First-principles data

Formula, Symmetry, Case, Method, Remark, Result
W-Rh compound WRh3, "Pmmn, no. 59", "(001) face, 9.5 Å thick film", HSE06 hybrid DFT, doubtful: it includes the strain energy of another functional's geometry, γ_surf 2.68 J m-2
beryllium zinc telluride BeZn4Te5, "Cm, no. 8", -, DFT (PBEsol), -, strong-absorption onset (α = 10 μm⁻¹) 2.546 eV; 589 nm reflectivity 32.51 %; refractive index at 589 nm 3.638; optical extinction coefficient at a wavelength of 589 nm 0.220; refractive index at 193 nm 1.267; optical extinction coefficient at a wavelength of 193 nm 2.498